First-principles data

BaThO3 in Pnma / r²SCAN+U / bulk elastic modulus: 117 GPa
Ir3PtSn4 in R3 / r²SCAN / ρ_calc: 14.50 g/cm3 / energy relative to competing phases: 234 meV per atom / crystal binding energy relative to isolated atoms: 5.13 eV atom⁻¹ / density of states at the Fermi level: 0.35 per eV per atom
Y8(CN2)3N6 in P-31m / HSE06 / ρ_calc: 4.45 g/cm3 / energy relative to competing phases: 80 meV per atom
BaIn4O7 in Cmcm, (130) facet / r²SCAN / ionization potential: 5.10 eV
Y6VO12 in R-3 / r²SCAN / highest magnetic moment on any atom: 0.16 μ_B / Js: 0.05 T / Fermi-level spin polarization magnitude: 100 % / min(E_non-FM) − EFM: 13 meV per magnetic atom
CuNb3O8 in P21/m, (001) facet / r²SCAN+U+rVV10 / ionization potential: 6.67 eV
TlAg6Cu6Al11S24 in C2 / r²SCANh / calculated band gap: 1.68 eV
ScInTe2 in I4/mcm / r²SCAN+rVV10 / magnetic moment per atom: 0.00 μ_B/atom